Crystal & Space group & System & Method & Remark & Formation enthalpy [eV] \\
\hline
ZrTa4C5 & C2/m & neutral C vacancy (next to 6 Ta), 30-atom cell, from the pure elements & MACE-MPA-0 (machine-learned potential) & - & 0.68 \\
GeSi$_8$C$_3$ & P3m1, #156 & neutral C vacancy (VC) (site 1 of 3), 36 atoms per supercell, pure elements as reference & PBE+D3(BJ) & doubtful: it includes the strain energy of another functional's geometry & -1.47 \\
WMoS3Te & P3m1 & neutral Mo-on-W antisite, 24-atom cell, from the pure elements & rev-vdW-DF2 & - & -0.24 \\
lithium niobite (LiNbO$_2$) & - & neutral Nb vacancy (VNb), 32 atoms per supercell, pure elements as reference & r²SCAN & - & 3.91 \\
In2GaAlAs4 & Pmm2 & neutral Al vacancy, 32-atom cell, from the pure elements & PET-OMat-S (machine-learned potential) & - & 3.35 \\
Pd$_5$PtSi$_3$ & Amm2, #38 & neutral Pd-on-Si antisite defect (PdSi) (next to 8 Pd and 1 Pt), 36 atoms per supercell, pure elements as reference & PET-OMAD-S (machine-learned potential) & - & 2.53 \\
L12 Au$_3$Pd & - & neutral Pd vacancy (VPd), 32-atom cell, Pd-rich growth conditions & SevenNet-l3i5 (machine-learned potential) & - & 0.99 \\
Sr3CaHF7 & Amm2 & neutral F vacancy (site 2 of 5), 24-atom cell, from the pure elements & PW91 & doubtful: it includes the strain energy of another functional's geometry & 6.59 \\
PdTe2 & Pa-3 & neutral Te interstitial, 24-atom cell, Te-rich & r²SCAN & doubtful: it includes the strain energy of another functional's geometry & 2.99 \\
Co3NiSi8 & I4/mmm & neutral Ni-on-Co antisite (site 1 of 2), 24-atom cell, from the pure elements & GGA-PBE & - & 0.13 \\
Zr$_4$CN$_3$ & Pm-3m, #221 & neutral N vacancy (VN), 32 atoms per supercell, pure elements as reference & GGA-PBEsol & - & 3.63 \\
zinc-blende aluminum arsenide & F-43m, #216 & neutral Al-on-As antisite defect (AlAs), 54-atom cell, Al-rich growth conditions & GGA-PBEsol & doubtful & 2.79 \\